the gas-phase reaction HfCl4 + SiH3NHSiH3 → Hf(N(SiH3)2)Cl3 + HCl, second reactant: a molecular model of an imide bridge; surface modeled: silicon nitride
functional: ωB97X-D3(BJ)
remark: another of the model's groups binds in the highest saddle, which may lie too low
activation entropy at 298 K and 1 bar relative to the separated reactants on the singlet surface: -176.8 J/(mol K)
ZPE contribution to ΔH‡ relative to the separated reactants on the singlet surface: -5.7 kJ mol⁻¹

an interstitial O2 molecule in amorphous In-Zn oxide (In:Zn = 2:1), at a site beside a void where it rests at charge 0 as a triplet O2 molecule, with O bonded to no metal, and O bonded to no metal
functional: HSE06 (relaxed in HSE06)
remark: a learned potential made the glass; not checked against measurements, and a related check on crystals missed; one site in one model
(0/2-) thermodynamic transition level below the conduction band edge: 0.53 eV
(0/-) thermodynamic transition level below the conduction band edge: 0.83 eV
(-/2-) thermodynamic transition level below the conduction band edge: 0.24 eV